First-principles data

bare ruthenium(0001), tetrakis(dimethylamido)hafnium adsorbed on a full inhibitor layer of hexafluoroacetylacetone (enol) (bound by Hhfac → C5HO2F6* + ½ H2; 2.5 per nm²), less one molecule per cell,, 1.57 nm² surface unit cell, gas-phase pressure of 10 Pa | transition-state theory on rev-vdW-DF2//r²SCAN+rVV10 (remark: not checked against measurements; with estimated vibrations) | log10 of the equilibrium site occupancy (fraction of sites) by the intact molecule at 250 °C, neglecting reactions -5.6